InGaP₂ (001) covered by ScRu by r2SCAN with HSE06 band edges (remark: this method failed its lab check) → φBn 0.46 eV, φBp 1.27 eV
4H-SiC (0001̄) covered by IrGe by r2SCAN with HSE06 band edges (remark: this method failed its lab check) → φBn 1.27 eV, φBp 1.86 eV
ZnO (0001̄) covered by V₃B₂ by r2SCAN with HSE06 band edges (remark: this method failed its lab check) → φBn 0.13 eV, φBp 2.37 eV
SrMoO₄ (112)/Co (0001) interface by r2SCAN+rVV10 with HSE06 band edges → φBn 1.06 eV
Pt₃Te₄ (0001)/RuAs₂ (010) stack by r2SCAN+rVV10 with HSE06 band edges (remark: this method failed a lab check: a barrier's change between two metals on one substrate) → φBn 0.02 eV, φBp 0.98 eV
amorphous Ca0.7Si0.3O1.11N0.12 on InP by r2SCAN with hybrid band edges (remark: a learned potential made the glass; this method failed its lab check) → ΔEc (Ca₀.₇Si₀.₃O₁.₁₁N₀.₁₂ relative to InP) 2.645 eV, ΔEv (InP relative to Ca₀.₇Si₀.₃O₁.₁₁N₀.₁₂) 1.084 eV
VN (100)/CuBr (100) stack by r2SCAN+rVV10 with HSE06 band edges (remark: this method failed a lab check: a barrier's change between two metals on one substrate) → φBn 1.10 eV, φBp 1.08 eV
Ir(001) on CeO2(110) (fluorite structure) by r2SCAN+rVV10 with HSE06 band edges → φBn 0.86 eV
Nb₂GaC (0001)/Ge₂Sb₂Te₅ (0001) stack by r2SCAN+rVV10 with HSE06 band edges (remark: this method failed a lab check: a barrier's change between two metals on one substrate) → φBn 0.35 eV, φBp -0.02 eV
I4/mcm Ta2B(101) on Pmc21 ScAlN2(100) [wurtzite (11-20)] by r2SCAN+rVV10 with HSE06 band edges (remark: this method failed a lab check: a barrier's change between two metals on one substrate) → φBn 1.70 eV, φBp 2.51 eV
Pm-3m ScRh3(110) on Pnma Sb2S3(100) by r2SCAN+rVV10 with HSE06 band edges (remark: this method failed a lab check: a barrier's change between two metals on one substrate) → φBn 0.79 eV, φBp 1.00 eV
4H-SiC (0001̄) covered by Ta by r2SCAN with HSE06 band edges (remark: this method failed its lab check) → φBn 0.61 eV, φBp 2.53 eV [experiment: Ta on SiC (4H): Schottky barrier for electrons 1.1 eV ((0001) face, I-V)]